Compound	Space group	Case	Functional	Remark	Result
ordered W₀.₂₅Mo₀.₇₅SSe	No. 25	substitutional Bi on the Se site (next to 3 Mo), 1 of 8 replaced	r²SCAN+rVV10	-	a-axis length 3.237 Å; length of lattice vector b 13.11 Å; c 5.613 Å; average distance from the impurity site to the 3 nearest atoms 2.867 Å; change in cell volume per atom 2.371 %
Cu₇GaSi₂	No. 139	substitutional Pb on the Ga site, 1 of 5 replaced	r²SCAN	-	a-axis length 4.019 Å; c 16.56 Å; average distance from the impurity site to the 12 nearest atoms 2.859 Å; change in cell volume per atom 1.853 %
La₂Au₃Zn₄Ga	No. 115	-	r²SCAN	-	a-axis length 4.326 Å; c 10.92 Å
Ra₂CaBi₂	No. 9	substitutional Rb on the Ra site (5-fold site), 1 of 12 replaced	r²SCAN	-	a-axis length 5.273 Å; length of lattice vector b 19.84 Å; c 9.067 Å; average distance from the impurity site to the 5 nearest atoms 3.885 Å; change in cell volume per atom 0.448 %
Zr₆ZnSb₂	No. 189	-	r²SCAN	-	a-axis length 7.697 Å; c 3.851 Å; ρ 7.196 g/cm^3; mean distance to the closest neighbouring atom 2.865 Å; shortest interatomic distance 2.687 Å
LaFeRuGe₂	No. 119	-	r²SCAN	-	a-axis length 4.217 Å; c 10.15 Å
Hf₃Ta₄NbC₈	No. 8	-	r²SCAN	-	a-axis length 5.537 Å; length of lattice vector b 3.197 Å; c 21.03 Å
CrGaSe₃	No. 36	-	r²SCAN+rVV10	-	a-axis length 3.772 Å; length of lattice vector b 19.27 Å; c 6.153 Å; ρ 5.327 g/cm^3; mean distance to the closest neighbouring atom 2.416 Å; average interlayer distance d 9.635 Å
K4Re2OCl10	Fmmm	Al substituting for Re, 1 in 4	GGA-PBEsol	not the ground state	a-axis length 9.988 Å; length of lattice vector b 9.948 Å; c 17.41 Å; mean distance between the dopant and the closest atom 2.025 Å; change in cell volume per atom 0.211 %
Ti₂Si₂MoC₅	No. 160	substitutional Sb on the Si site (site 2 of 2), 1 of 8 replaced	r²SCAN	-	a-axis length 3.194 Å; c 41.31 Å; average distance from the impurity site to the 4 nearest atoms 2.095 Å; change in cell volume per atom 1.933 %
Ag4Cu5	P3m1	Au substituting for Ag (site 3 of 4), 3.57% Au	r²SCAN	-	a-axis length 2.751 Å; c 19.55 Å; average distance from the impurity site to the 12 nearest atoms 2.734 Å; change in cell volume per atom 0.069 %
matlockite-type gadolinium oxychloride	-	substitutional Se on the Cl site, 1 of 8 replaced	GGA-PBEsol	-	a-axis length 3.899 Å; c 6.743 Å; average distance from the impurity site to the 18 nearest atoms 3.334 Å; change in cell volume per atom 1.414 %
Zr₃RuRh₂	No. 123	-	r²SCAN	-	a-axis length 3.254 Å; c 9.932 Å
NiAu₂In	No. 123	-	r²SCAN	-	a-axis length 4.048 Å; c 4.010 Å
HfZrS4	C2/c	-	HSE06+D3	-	a-axis length 12.02 Å; length of lattice vector b 7.277 Å; c 6.300 Å; ρ 4.795 g/cm^3; mean distance to the closest neighbouring atom 2.536 Å; angle between the a and c axes of the conventional cell 89.97 deg
Y₈NSe₃S₃	No. 166	-	r²SCAN	-	a-axis length 7.804 Å; c 19.59 Å
TiRuNiAl	No. 47	substitutional Ir on the Ru site, 1 of 8 replaced	r²SCAN	-	a-axis length 3.073 Å; length of lattice vector b 4.109 Å; c 4.204 Å; average distance from the impurity site to the 14 nearest atoms 2.764 Å; change in cell volume per atom 0.286 %
MgY₂CoC	No. 123	substitutional Pd on the Co site, x_Pd = 16.7%	r²SCAN	-	a-axis length 5.075 Å; c 3.712 Å; average distance from the impurity site to the 2 nearest atoms 2.028 Å; change in cell volume per atom 1.413 %
VTa₂Si₂	No. 127	-	r²SCAN	-	a-axis length 6.460 Å; c 3.554 Å; ρ 10.50 g/cm^3; mean distance to the closest neighbouring atom 2.475 Å; average bond length from V to its 4 closest atoms 2.531 Å
AgCuHgSiS₄	No. 82	substitutional Cl on the S site, 1 of 16 replaced	r²SCAN	-	a-axis length 5.708 Å; c 10.41 Å; average distance from the impurity site to the 4 nearest atoms 2.852 Å; change in cell volume per atom 2.493 %
MoAl₅	No. 167	substitutional Au on the Mo site, 1 of 8 replaced	r²SCAN	-	a-axis length 4.894 Å; c 26.48 Å; average distance from the impurity site to the 12 nearest atoms 2.835 Å; change in cell volume per atom 0.647 %
Li₂MgMnF₆	No. 146	substitutional Cd on the Li site (site 1 of 2), 1 of 8 replaced	r²SCAN	-	a-axis length 5.228 Å; c 13.99 Å; average distance from the impurity site to the 3 nearest atoms 2.300 Å; change in cell volume per atom 5.793 %
In₅Al	No. 65	-	r²SCAN	-	a-axis length 5.097 Å; length of lattice vector b 13.30 Å; c 4.388 Å
PdAg₃	No. 194	-	r²SCAN	-	a-axis length 5.724 Å; c 4.687 Å